Calculated properties

[DD-r2SCAN] gallium(III) nitride, Re on the Ga site, N↑ − N↓ equivalent to 1 μB at q = +1 and 0 μB at q = 0 (remark: such values missed their lab check): emission width at 0 K (hole capture at charge 0) = 0.38 eV
[ωB97X-D3(BJ)] gaseous Ga(iPr), name: isopropylgallium: Hirshfeld charge on the Ga atom = 0.23 e, Hirshfeld charge on the isopropyl ligand = -0.23 e
[BEEF-vdW on rev-vdW-DF2 geometries] pristine Cu(111), ordered monolayer of the thiol C12H26S (R-SH → RS* + ½ H2, R = dodecyl), molecular coverage 5.21 nm⁻², 2 per periodic cell (remark: not checked against measurements): work function of the uncoated surface = 4.99 eV
[r2SCAN-D4//ωB97X-D3(BJ)] gas-phase dissociative ionization e⁻ + Ir(acac)(chd) → Ir(acac) + chd⁺ + 2 e⁻, acac: acetylacetonato, chd: 1,3-cyclohexadiene (remark: not checked against measurements): thermochemical threshold energy at 0 K = 12.09 eV
[transition-state theory on rev-vdW-DF2//r2SCAN+rVV10] amorphous SiO2 with 4.1 OH per nm², reaction Ru(tmm)(CO)3 → Ru(tmm)(CO)2* + CO (Ru(tmm)(CO)3 = tricarbonyl(trimethylenemethane)ruthenium) at a full inhibitor layer of (tert-butyl)(dimethylamino)dimethylsilane (bound by SiMe2(tBu)(NMe2) + H* → SiC6H15* + C2H7N; 2.1 per nm²), less one molecule per cell,, 1.45 nm² cell, gas at 10 Pa (remark: not checked against measurements; one patch of a glass that a learned potential made; the slab has a lower form; with estimated vibrations): Arrhenius activation energy of the reaction from the adsorbed state (250 °C) = 1.77 eV, log10 of the rate constant of the reaction from the adsorbed state in s⁻¹ (250 °C) = -5.1, log10 of the reverse rate constant in s⁻¹ (250 °C) = 11.0, log10 of the reaction probability per collision (250 °C) = -18.4
[PW6B95-D3(BJ)//ωB97X-D3(BJ)] gas-phase oxidative addition Rh(C2H4)(acac) + Si2H6 → Rh(C2H4)(SiH3)2(acac), acac: acetylacetonate (remark: the same calculation in ωB97M-V missed its lab check on transition metals' reaction enthalpies; the bond is only partly broken in the product): reaction enthalpy at 298 K = -182.6 kJ/mol
[HISS] β-Si3N4 (P63/m), interstitial C, net spin 1 μB at charge +1 and 2 μB at charge 0, in a metastable form at charge 0 (remark: one vibration describes it poorly; from an extrapolated curve; such barriers missed their lab check, and real ones can be far lower): classical capture barrier from the configuration-coordinate curves (electron capture at charge +1) = 0.01 eV
[scalar-relativistic r2SCAN] isolated neutral K–Ge atom pair, K → Ge (at rest), vs. E_lab, classical scattering on the repulsive part of V(r), lowest state found (remark: not checked against measurements): nuclear stopping cross section (at 154 eV) = 266 eV Å², nuclear stopping cross section (at 461 eV) = 458 eV Å², nuclear stopping cross section (at 1538 eV) = 753 eV Å², nuclear stopping cross section (at 4615 eV) = 1110 eV Å²
[r2SCAN+rVV10] EtNH2 adsorbed on a free monolayer of MoS2, adsorbed as the whole molecule, 0.72 per square nanometre (remark: not checked against measurements): adsorption energy (negative if bound) = -0.32 eV
[r2SCAN-D4//ωB97X-D3(BJ)] the gas-phase dissociative electron attachment e⁻ + GaH3(NH3) → GaH2(NH3)⁻ (as loosely held pieces) + H (remark: not checked against measurements): thermochemical threshold energy at 0 K = 2.81 eV
[rev-vdW-DF2 on r2SCAN+rVV10 geometries] a-BN (sp²), one NH3 molecule, in the ring of 9 B and 9 N forming one cell's limiting constriction, whose centre lies 2.48 Å from the nearest atom of the undistorted network, shortest contact 1.96 Å for H···N (remark: not checked against measurements; the glass is a bond-switching model; for the intact gas, which may also react with the glass; the barrier is only a lower bound for its path; one of the path's saddles is unconfirmed, so the barrier may be too low; a lower path may be missing): barrier to permeation (highest point of the easiest path through the glass, relative to the free gas) = 0.51 eV
[DD-r2SCAN] elemental silicon, interstitial H atom adjacent to an interstitial Fe atom, total spin moment of 2 μB in the +1 charge state and 3 μB in the 0 charge state, with a metastable structure in the +1 charge state (remark: such barriers missed their lab check, and real ones can be far lower): Marcus capture barrier (electron capture at charge +1) = 2.30 eV, classical capture barrier from the configuration-coordinate curves (hole capture at charge 0) = 0.06 eV, Marcus capture barrier (hole capture at charge 0) = 0.04 eV
[r2SCAN meta-GGA] single hydrogen atom at an oxygen vacancy site in amorphous In-Ga-Zn oxide, cation ratio In:Ga:Zn = 1:4:1, Ga–H configuration (1.59 Å), 2.52 Å between H and the closest O, charge state q = +1 (remark: a learned potential made the glass; this method's wavenumbers just missed their lab check): highest harmonic wavenumber of H = 1755 cm-1, Bader charge of H = -0.43 e
[HSE06 on r2SCAN geometries] reduced-density amorphous InGaZnO4 (ρ = 5.53 g cm⁻³), In atom (with a share of the trapped electrons; neighbours O at 2.14, 2.21, 2.24 and 2.36 Å; nearest metal Ga at 2.80 Å; 1.82 Å from the defect) at an O vacancy (charge 0; the missing O was bonded to 1 In, 1 Ga and 1 Zn; nearest metals Ga at 1.6 Å, In at 1.8 Å, Zn at 1.9 Å, Zn at 3.1 Å and Zn at 3.1 Å) (remark: such values missed their lab check, which had only other elements; a learned potential made the glass; includes a lasting rearrangement of the glass): quadrupole coupling C_Q of ¹¹⁵In = -213 MHz, field-gradient asymmetry η = 0.36
[LC-ωPBE-D3(BJ)/SMD//B3LYP-D4] oxidation of the Ge–H bond in the Ge cluster model Ge(GeH3)F2-H by H2O2 in aqueous solution, 3 extra explicit H2O, [etchant] = 1 M, multistep oxidation pathway (remark: this method missed its lab check): Gibbs energy of the reactant complex relative to the separated reactants (25 °C) = 28.8 kJ/mol, Gibbs energy of the intermediate relative to the separated reactants (adduct, 25 °C) = 49.3 kJ/mol, Gibbs energy of the second transition state relative to the separated reactants (H-O forms, Ge-H breaks and O-O breaks, 25 °C) = 155.4 kJ/mol, Gibbs energy of the product complex relative to the separated reactants (25 °C) = -365.0 kJ/mol
[DFT (PBEsol)] B1 MgO with 4 substitutional Be on the Mg sublattice per 16-formula-unit supercell, one quasi-random cell, (001) film clamped to the lattice of NbN, space group P1, pseudocubic axes a ≤ b, single domain at 0 K and fixed strain (remark: not checked against measurements; the rock-salt cell is far from its ideal form; r2SCAN+rVV10 missed a lab check of how strain shifts anatase's soft mode; r2SCAN+rVV10 misses the rise in permittivity seen in real (Be,Mg)O films): polarization induced by 1 MV/cm (normal to the film, in the softer sense) = 0.83 μC/cm², energy density stored at 1 MV/cm (normal to the film, in the softer sense) = 0.41 J/cm³
[r2SCAN-D4//ωB97X-D3(BJ)] the product complex of the gas-phase ligand exchange Ru(Me-amd)2(CO)2 + Si2H6 → RuH(Me-amd)(CO)2 + CH3NC(CH3)N(CH3)SiH2SiH3, singlet; Me-amd: N,N'-dimethylacetamidinate (remark: not checked against measurements): enthalpy at 298 K relative to the separated reactants = -58.2 kJ/mol
[detailed balance with unit sticking on rev-vdW-DF2] CO2 on Si-terminated Mo3Si(110) (remark: this method missed its lab check on binding energies): log10 of the desorption rate constant in s⁻¹ (200 °C) = 12.1, log10 of the desorption rate constant in s⁻¹ (300 °C) = 12.9, log10 of the desorption rate constant in s⁻¹ (400 °C) = 13.4
[r2SCAN+rVV10//rev-vdW-DF2] Ti(CH3CH(CH3)O) adsorbed on Si/Ti-terminated C54-TiSi2(131) (axes a < b < c) (remark: the same calculation in rev-vdW-DF2 missed its lab check): formation energy (against Ti(s), CH4(g), H2O(g) and H2(g)) = -0.08 eV
[LAK on r2SCAN geometries] amorphous Ga-Zn oxide (Ga:Zn = 2:1), O atom (bonded to 2 Ga and 1 Zn; 3.92 Å from the defect) at interstitial H (charge +1; as a hydroxyl; nearest metals Zn at 2.2 Å, Zn at 2.4 Å, Zn at 2.5 Å, Ga at 2.7 Å and Zn at 2.9 Å) (remark: such values missed their lab check; a learned potential made the glass): quadrupole coupling C_Q of ¹⁷O = 4.43 MHz
[HSE06 hybrid DFT] V_O + NH near the interface of a-SiO2 on a-InGaZnO4 (model no. 2), at a depth of 1.3 Å in amorphous InGaZnO4 from interface 2 (remark: one site in one model; not checked against measurements): binding energy (positive if bound) relative to a free NH radical (charge 0 before and after) = 4.14 eV
[r2SCAN+rVV10] tricarbonyl(1,3-cyclohexadiene)ruthenium adsorbed on diamond(100)-(2×1), with one H on each dimer atom, adsorbed as the whole molecule, 0.99 per square nanometre: deformation energy of the surface = 0.00 eV, deformation energy of the adsorbate = 0.00 eV, interaction energy of the deformed adsorbate and surface = -0.52 eV, nonlocal dispersion term of the adsorption energy = -0.44 eV
[PBEsol ΔSCF on r2SCAN+rVV10 geometries] amorphous Al2O3 with a surface fluorine density of 7.2 nm⁻², Cl atom (bonded to Ta, and to Al of the surface; Cl-Ta 2.62 Å, Cl-surface Al 2.19 Å) of intact adsorbed TaCl5, at a coverage of 0.90/nm² (remark: its lab check passed, but had no case like this; one small patch, and a learned potential made the glass; the surface is metastable, as it has a lower form; a bond of the surface opens): core-level Cl 2p3/2 binding energy (from the vacuum level of the adsorbate-free surface, calibrated to one measured line) = 205.97 eV
[PBE0-D3(BJ)] gaseous PEt: P-C distance (centre to ligand) = 1.840 Å, intrinsic atomic orbital charge on the central P = 0.13 e, Bader charge on the central P = 0.47 e